HSE06 run on wurtzite GaN (space group P63mc), Mg on Ga's site next to Mn on Ga's site finished: net magnetic moment of the defect with charge +1 = 2 Bohr magnetons, net magnetic moment of the defect with charge 0 = 3 Bohr magnetons, net magnetic moment of the defect with charge -1 = 4 Bohr magnetons, net magnetic moment of the defect with charge -2 = 5 Bohr magnetons
HSE06 run on o-hafnium oxide (space group Pca2₁), aluminum substitutional on hafnium next to a strontium substitutional on hafnium finished: net magnetic moment of the defect with charge -3 = 0 Bohr magnetons
HSE06 run on monoclinic zirconia (space group P2₁/c), hafnium substitutional on zirconium next to hydrogen at an interstitial site finished: net magnetic moment of the defect with charge +1 = 0 Bohr magnetons, net magnetic moment of the defect with charge -1 = 0 Bohr magnetons
HSE06 run on α-quartz silica, zirconium substitutional on silicon next to potassium at an interstitial site finished: net magnetic moment of the defect with charge +1 = 0 Bohr magnetons
HSE06 run on diamond cubic silicon (space group Fd3̄m), substitutional antimony next to a silicon self-interstitial finished: net magnetic moment of the defect with charge +3 = 0 Bohr magnetons, net magnetic moment of the defect with charge +2 = 1 Bohr magnetons, net magnetic moment of the defect with charge 0 = 1 Bohr magnetons